DFT results

Ti3TcRh2 [P4/mmm] was studied in r2SCAN meta-GGA, where its permittivity at 633 nm (ε1) equals 9.8 and its permittivity at 633 nm (ε2) equals 26.
Within r²SCAN+U, orthorhombic CsNiScF6 [#74] is found to have a quadrupole coupling size (Ni) of 13.6 MHz, a highest NQR line (Ni) of 6.81 MHz, a field gradient Vzz (Sc) of 2.72 ×10²¹ V/m², a field gradient's asymmetry (Sc) of 0.48, a quadrupole coupling size (Sc) of 14.5 MHz and a highest NQR line (Sc) of 3.02 MHz.